DFT results

According to r2SCAN, a Vac_Rh⁰ center in NbRhPtPd (space group I4̄m2, tetragonal) (32-atom cell, from the pure elements) has an E_f of 2.0 eV.

At the MS1 level, a Vac_Sb⁰ center (3-fold site) in InSb₂Se₃ (space group P3̄m1, trigonal) (48-atom cell, from the pure elements) (remark: doubtful: it includes the strain energy of another functional's geometry) shows an E_f of 1.4 eV.